DFT results

Rh7Ag (Fm-3m) | BLYP | formation energy from the elements: 0.14 eV atom⁻¹
PuGa (Cmmm) | GGA-PBEsol | mean density of states in a window of roughly ±0.4 eV centred on E_F: 2.086 states/eV per atom | electron spin polarization in an energy window around E_F: 70.26 % | largest local spin magnetic moment μ_spin: 4.892 Bohr magnetons
ordered Sr2Ir2GaSi0.5Ge0.5 (I4mm, no. 107), under uniaxial strain of -1.2% in the [100] direction | r²SCAN | volume per atom: 23.3 Å³ per atom
Mg4KPAs2 (P4/mmm, no. 123), external pressure of 1 GPa | HSE | volume per atom: 24.0 Å³ per atom
Ni5AgCo2 (P2, no. 3), (001) in-plane biaxial strain of -0.75% | PBEsol+DMFT | long-time d-shell moment in the paramagnet (maximum over sites): 1.318 Bohr magnetons | maximum equal-time d-shell moment: 1.762 Bohr magnetons | quasiparticle mass renormalization: 2.957
Ni5GeAs (P4/mmm, no. 123) | PBEsol+DMFT | calculated E_g: 0.00 eV
SiMnSe4 (C2/m, no. 12) | r²SCAN+rVV10 | incompressibility: 36 GPa
BaSiAs2O8 (C2/m) | mBJ | calculated E_g (direct): 6.041 eV
L10 RhV | r²SCAN | elastic stiffness constant C13: 191.6 GPa | elastic stiffness constant C33: 392.5 GPa | elastic stiffness constant C44: 123.1 GPa | polycrystalline Poisson's ratio ν (Hill average): 0.329 | longitudinal sound velocity v_l (polycrystalline): 6.364 km s⁻¹ | aggregate shear-wave velocity V_S: 3.214 km s⁻¹
MoAsP (Pca21, no. 29), (001) in-plane biaxial strain of +2% | HSE | volume per atom: 16.0 Å³ per atom
Ni5Co5Fe2 (C2/m, no. 12), (010) in-plane biaxial strain of -0.5% | GGA-PBEsol | mean density of states in a window of roughly ±0.4 eV centred on E_F: 1.054 states/eV per atom | electron spin polarization in an energy window around E_F: -54.80 % | largest local spin magnetic moment μ_spin: 2.643 Bohr magnetons | strain energy per atom: 0.465 meV atom⁻¹ | direction-averaged in-plane stress σ_ip (positive for tension): -1.456 GPa
Mo2HfS8 (P-3m1, no. 164) | MVS | calculated E_g (direct): 1.076 eV